First-principles data

CdHg5S2Se4 [P1], (001) plane strained biaxially by +1%, remaining dimensions unchanged / WC / calculated energy band gap 0.00 eV